First-principles data

With PBEsol+D3, we obtain for SrCaSnO4 (Pmc21) an energy of mixing from Ca2SnO4 and Sr2SnO4 in the Pbam structure of 8.351 meV/atom.